First-principles data

| Compound | Space group | Case | Method | Result | experimental value |
|---|---|---|---|---|---|
| KGa2F7 | Cmmm | lattice fixed to that of KSc2F7 | ωB97X | calculated smallest valence-to-conduction band gap at the same k-point 10.32 eV | - |
| ordered InAs0.4Sb0.6 | Imm2 | -3% equibiaxial strain in (001) | HISS | calculated smallest valence-to-conduction band gap at the same k-point 0.473 eV; strain energy 14.91 meV atom⁻¹; average of the two in-plane principal stresses (tension taken as positive) -2.608 GPa | unstrained InAs0.4Sb0.6 (alloy, F-43m): optical gap 0.1 eV (298 K, approximate composition of gap minimum; may be raised by Moss-Burstein shift, optical absorption) |
| ZnScAlSSe3 | P1 | - | hybrid DFT (HSE06) | calculated smallest valence-to-conduction band gap at the same k-point 3.491 eV | - |
| Zn2CdTeO6 | R3 | - | DFT (PBEsol) | calculated smallest valence-to-conduction band gap at the same k-point 1.023 eV | - |
| TlSbF6 | R-3m | +1.5% shear strain between [1-100] and [11-20] | DD-RSH-CAM | calculated smallest valence-to-conduction band gap at the same k-point 8.343 eV | - |
| K3InI4 | I4/mmm | - | DFT (PBEsol) | calculated smallest valence-to-conduction band gap at the same k-point 2.046 eV | - |
| FrBiCl6 | R-3 | - | hybrid DFT (HSE06) | calculated smallest valence-to-conduction band gap at the same k-point 2.257 eV | - |
| TaRhPb | F-43m | lattice fixed to that of TaRhSn | DFT (r2SCAN) | calculated smallest valence-to-conduction band gap at the same k-point 1.844 eV | - |